Calculated properties

- clean α-Al2O3(0001), C atom (bonded to 3 H and Si; one of 3 alike) of intact adsorbed SiMe3Cl, surface concentration Γ = 0.73 nm⁻²: r²SCAN ΔSCF on r²SCAN+rVV10 geometries (remark: its lab check passed, but had no case like this; at best metastable, as a reacted form is lower) carbon 1s ionisation energy referred to the adsorbate-free surface's vacuum level after calibration against a single measured line 289.76 eV
- a-InGaZnO4, Ga atom (neighbours O at 1.89, 1.93, 1.99, 2.03, 2.05 and 2.11 Å; nearest metal Ga at 2.86 Å; 4.51 Å from the defect) at an O vacancy (charge +1; the missing O was bonded to 2 Ga and 1 Zn; nearest metals Ga at 1.7 Å, Ga at 1.8 Å, Zn at 2.0 Å, In at 3.7 Å and Zn at 3.8 Å): r2SCAN (remark: not checked against measurements; a learned potential made the glass; this method's Ga and In couplings were 30 to 70% too small in two measured radicals; the isotropic part lacks core polarization; this form is never the stable one in HSE06) a_iso for ⁶⁹Ga 41.1 MHz, principal value of A(⁶⁹Ga) with the smallest magnitude 39.7 MHz, principal ⁶⁹Ga HFCC (middle in magnitude) 39.8 MHz, ⁶⁹Ga hyperfine coupling Azz (largest-magnitude principal value) 43.7 MHz
- the reaction CH2CHC(O)CHC* + O* → CHCHC(O)CHC* + OH* on Ru(0001): RPBE//rev-vdW-DF2 energy barrier measured from the isolated adsorbed reactants 1.74 eV
- dissociative electron capture by gaseous MoO2I2 to give MoO2I + I⁻: B2GP-PLYP-D3(BJ)//ωB97X-D3(BJ) (remark: not checked against measurements) thermodynamic threshold energy at 0 K 0.29 eV
- adsorbate-free Ir (111) facet, C atom (in CH3; bonded to 3 H, and to Ir of the surface; one of 2 alike) of reacted GaMe3 (split into CH3Ga (on Ir) and 2 × CH3 (on Ir)), surface concentration Γ = 0.98 nm⁻²: RPBE ΔSCF on r²SCAN+rVV10 geometries (remark: its lab check passed, but had no case like this; other products may be lower) BE(C 1s) relative to the Fermi edge with single-line experimental calibration 282.80 eV
- tetragonal (P42/nmc) Hf0.5Zr0.5O2 with Er on 6.25% of the cation sites and compensating vacancies on 1.56% of the O sites, clamped to the polar phase's (111) plane at +2% biaxial strain, in its own lowest orientation, one quasi-random Hf15Zr15Er2O63 cell: LDA (remark: not checked against measurements; the tetragonal cell is distorted, and is tetragonal only on average) orientationally averaged ε∞ 5.26
- bare TiN(100), surface Ti atom (bonded to H and 5 N; 0.1 Å below the adsorbate-free surface's top heavy atom; one of 2 alike) beside intact adsorbed Si2H6, coverage 0.86 per nm²: PBEsol ΔSCF on r²SCAN+rVV10 geometries (remark: its lab check passed, but had no case like this; its calibration, in a metal, may not carry over) BE(Ti 2p3/2) relative to the Fermi edge with single-line experimental calibration 454.79 eV
- the gas-phase dissociative ionization e⁻ + MeCp → C5H4 (SMILES [C]1C=CC=C1) + CH3⁺ + 2 e⁻, parent molecule: methylcyclopentadienyl radical: CCSD(T)//ωB97X-D3(BJ) (remark: not checked against measurements) thermodynamic threshold energy at 0 K 14.27 eV
- monoclinic arsenic selenide in P21/c, Ge_Se, 4e Wyckoff site, 2 As neighbours, mean distance 2.43 Å: DD-RSH-CAM shortest Ge–As bond length, q = -2 2.49 angstrom, germanium displacement from the lattice site in the -2 charge state 0.63 angstrom
- tricarbonyl(2,3-dimethylbutadiene)ruthenium adsorbed on hydroxylated anatase TiO2(001), with 4.7 terminal OH per nm², coverage 0.78 per nm², intact: ωB97M-V//r²SCAN+rVV10 (remark: not checked against measurements; the real surface's reconstruction is left out) binding energy to the surface (negative if bound) -0.79 eV
- first intermediate in the aqueous cleavage of the Si-N bond of SiF3-NHSiH3 (a cluster model of silicon nitride) by water (helped by F⁻), 3 further explicit waters, etchant at 1 mol/L, associative path; at this point: adduct: B3LYP-D4/C-PCM Si(central)–N(leaving) bond length 1.727 angstrom
- single Sc atom on free-standing pristine h-BN monolayer, at the transition state for crossing the sheet: r²SCAN+rVV10 perpendicular distance from the mid-plane of the sheet 0.09 angstrom, electrons lost by Sc according to Bader charge analysis 1.74 e, Hirshfeld-partitioned spin magnetization on Sc 0.05 Bohr magnetons, net magnetic moment (spin) 1 Bohr magnetons, closest Sc–N distance 1.97 angstrom, closest Sc–B distance 2.14 angstrom
- gas-phase electron-impact dissociative ionization RuF3(OH) + e⁻ → OH⁺ + RuF3 + 2e⁻: B2GP-PLYP-D3(BJ)//ωB97X-D3(BJ) (remark: not checked against measurements; a ground state's spin is unsure) thermodynamic threshold energy at 0 K 15.68 eV
- dissociation of cyclo[CH(SiH)CHCHCHCH]* into cyclo[CH(Si)CHCHCHCH]* and H* on Sc/Si-terminated ScSi(010) (c < a < b setting): harmonic transition-state theory on rev-vdW-DF2 (remark: this method missed its lab check on barriers) log10 of the reverse rate constant in s⁻¹ at 300 °C, per site at unit coverages 8.0
- one Ge atom adsorbed on clean p(2×2)-reconstructed Si(100) with asymmetric dimers: r²SCAN+rVV10 nearest-neighbor Si distance at the saddle point of the minimum-barrier hop 2.42 angstrom, saddle-point height over the outermost atom of the clean surface, lowest-energy hopping path 0.97 angstrom, size of the adatom's Hirshfeld spin moment at the activated state of the easiest hop 0.00 Bohr magnetons
- clean Si0.25Ge0.75(001)-(2×1), reaction AsH3(g) → AsH2* + H* (dissociative adsorption) at the two atoms of one dimer (bare Si and bare Si), periodic surface cell, 2.51 nm²: r²SCAN+rVV10 (remark: one random arrangement of the alloy) ZPE contribution to the surface reaction barrier Ea, referenced to the adsorbed reactant -0.08 eV, zero-point correction to ETS, with the separated reactants as the zero of energy -0.02 eV, ΔZPE_ads before reaction 0.06 eV, ZPE(product) − ZPE(separated reactants) 0.06 eV
- elementary step CCHCCHCHCHCO* + * → CHCHCHCCHC* + CO* on Rh(111): r²SCAN+rVV10//rev-vdW-DF2 (remark: the same calculation in rev-vdW-DF2 missed its lab check; the slab's lower magnetic state isn't used) barrier height from the adsorbed reactant to the transition state 0.83 eV
- nitrogen substituting for oxygen in amorphous indium gallium zinc oxide (In:Ga:Zn = 1:3:2), on a threefold-coordinated O site with Ga neighbors at 1.85, 1.87 and 1.89 Å in the pristine host: HSE06 (relaxed in HSE06) (remark: a learned potential made the glass; not checked against measurements, and a related check on crystals missed; one site in one model) effective correlation energy U_eff -0.05 eV
- gas-phase HCl activation by MoI4 through oxidative addition to yield MoHClI4: ωB97X-D3(BJ) Hirshfeld charge on Mo in the product 0.41 e
- CH3CH2CHC adsorbed on Si-terminated C54-TiSi2(111): r²SCAN+rVV10//rev-vdW-DF2 (remark: the same calculation in rev-vdW-DF2 missed its lab check) reaction energy of formation from gaseous CH4 and gaseous H2 3.79 eV
- the gas-phase dissociative electron attachment e⁻ + SnEtCl3 → SnEtCl2⁻ + Cl: ωB97M-V//ωB97X-D3(BJ) (remark: not checked against measurements) thermodynamic threshold energy at 0 K 0.68 eV
- antipolar Pbca-HfO2 with 3.12% of the host cations replaced by strontium and 1.56% of the oxygen sites left vacant to compensate, polar-phase (111) in-plane lattice, ε∥ = -1%, this phase in its lowest-energy epitaxial orientation, single quasirandom Hf31SrO63 supercell: r²SCAN+rVV10 effective coordination number of Sr 6.2, average bond length of Sr 2.440 angstrom, effective coordination number of Hf 6.7, average bond length of Hf 2.125 angstrom, effective coordination number of O 3.4, average bond length of O 2.125 angstrom
- the gas-phase reaction HfCl4 + Si(OH)(NH2)3 → Hf(OSi(NH2)3)Cl3 + HCl, second reactant: a molecular model of a silanol on nitride; surface modeled: silicon nitride: PBE0-D3(BJ)//ωB97X-D3(BJ) (remark: not checked against measurements; the new group bends back onto the metal, which a surface may not allow) enthalpy of reaction at 298 K -43.3 kJ/mol
- 4H-silicon carbide, C_i-Sc_Si associate, 4H polytype, charge -1, Cs symmetry, local vibrational mode: the 3rd highest of 3, mostly of atoms other than the defect's C, in a phonon gap: RPBE at r²SCAN's lattice (remark: its lab check passed, but had no case like this) harmonic wavenumber ν̃ 655 cm^-1